Computed values

LiZn4GaO6 (C222), temperature: 300, bands: hse06, carriers: electrons, doping: 19; r2SCAN's bands fitted to HSE06's (without spin-orbit coupling); HSE06 energy gap Eg of the underlying band structure 3.12 eV